DFT results

| formula | symmetry | theory | volume per atom [Å3/atom] |
|---|---|---|---|
| Ba2CdGa7 | P-4m2 | r2SCAN | 23.0 |
| GaNi3 | I4/mmm | PBEsol | 11.0 |